Simulation summary

Sc3TiNiPt (space group Pmma), 2 + 2 superlattice; DFT (PBEsol); density of states within about 0.4 eV of the Fermi energy 0.963 states/eV per atom
TaNbS4 (space group P-3m1), 2 + 2 superlattice; DFT-LDA; ΔH$_{f}$ -1.3 eV atom⁻¹
GaAlAu$_{4}$Mg$_{2}$ (space group P-3m1), SL with (m, n) = (1, 1); PBEsol+D3(BJ); density of states within about 0.4 eV of the Fermi energy 0.209 states/eV per atom
NiRh$_{4}$ (space group I4/mmm); r2SCAN meta-GGA; lattice parameter a 2.680 Å; lattice parameter c 18.31 Å; volumetric mass density 11.87 g/cm3; mean nearest-neighbour distance 2.608 Å; average distance from Ni to its 12 nearest neighbors 2.600 Å
Sr2Y2CuAgSeSTe4 (space group Amm2), 1 + 1 superlattice; r2SCAN meta-GGA; ΔH$_{f}$ -1.6 eV atom⁻¹
ordered Hf$_{1.5}$Zr$_{1.5}$N (space group R32), SL with (m, n) = (1, 1); r2SCAN meta-GGA; average volume per atom 18 Å³/atom
AgPtB (space group P-6m2), 2 + 2 superlattice; vdW-DF3-opt1; calculated E$_{g}$ 0.0 eV
A15 AuV$_{3}$ (space group Pm-3n); r2SCAN meta-GGA; density of states within about 0.4 eV of the Fermi energy 1.297 states/eV per atom
HfCuGa (space group P63/mmc); r²SCAN+SOC; ΔH$_{f}$ -0.4 eV atom⁻¹
TaCo2 (space group Cmmm); SG4; density of states within about 0.4 eV of the Fermi energy 0.655 states/eV per atom
Ga$_{2}$ZnIr$_{2}$Co$_{2}$Fe (space group P4/mmm), SL with (m, n) = (2, 2); r2SCAN meta-GGA; density of states within about 0.4 eV of the Fermi energy 0.449 states/eV per atom; spin polarisation near the Fermi level -23.97 %; Voigt–Reuss–Hill shear modulus 98.96 GPa; Hill Young's modulus E$_{H}$ 256.5 GPa; elastic constant C$_{11}$ 368.1 GPa; elastic constant C$_{12}$ 109.2 GPa
B$_{2}$AsP (space group P-4m2), SL with (m, n) = (1, 1); DFT (PBEsol); average electron effective mass 0.34 m_e
AgMgAs (space group P4/nmm); DFT (PBEsol); elastic constant C$_{33}$ 119.1 GPa; elastic constant C$_{44}$ 28.75 GPa; highest phonon frequency at q = 0 for the cell used in the calculation 244.6 cm-1; isotropic Poisson ratio (VRH) 0.340; polycrystalline P-wave velocity 4.301 km s⁻¹; polycrystalline transverse sound velocity 2.119 km s⁻¹
CoSe, sheet, two layers, parallel, Se over a hollow; EV93; density of states within about 0.2 eV of the Fermi energy 0.921 states/eV per atom
GaCoFeMn (space group Pmm2), SL with (m, n) = (2, 2); r2SCAN meta-GGA; mean nearest-neighbour distance 2.479 Å
La$_{2}$SeSF$_{2}$ (space group P2$_{1}$/m), SL with (m, n) = (2, 2); SevenNet-l3i5 (machine-learned potential); ΔH$_{f}$ -3.1 eV atom⁻¹